First-principles data

1. CsCl-type PdIn, J ∥ [001] on (110), single crystal, Fuchs-Sondheimer-type diffuse surfaces with p = 0: r2SCAN + a Boltzmann size-effect model (remark: not checked against measurements; its bulk resistivity comes from a calculation that missed its lab check) film resistivity ρ at t = 5 nm, T = 295 K 18.0 μΩ-cm, film resistivity ρ at t = 10 nm, T = 295 K 14.5 μΩ-cm, film resistivity ρ at t = 20 nm, T = 295 K 12.4 μΩ-cm
2. gas-phase dissociation SiMe2F⁻ → SiMe2 + F⁻: ωB97M-V//ωB97X-D3(BJ) (remark: not checked against measurements) energy change on dissociation at 0 K 3.27 eV
3. cubic GaP, Mo_{Ga} center, q = +1, S = 2/2, without phonon–carrier scattering, n_def = 1×10²⁰ cm⁻³: PBEsol (partly with r2SCAN force constants) + T-matrix and Boltzmann transport (remark: the same calculation in r2SCAN missed its lab check on dopants that give free carriers; the defect's scattering is probably a little low; leaves out scattering by the defect's spin or reorientation; from a small supercell, whose images affect the defect strongly) κ_lat at 300 K with the defect modeled as a pure force-constant perturbation 57.5 W/(m K)
4. unmodified molybdenum (110), ordered monolayer of the carboxylic acid C5H10O2 (R-COOH → RCOO* + ½ H2, R = butyl), 3.58 molecules/nm², 1 per cell: r2SCAN+rVV10 on rev-vdW-DF2 geometries (remark: not checked against measurements) work function Φ of the uncoated substrate 4.76 eV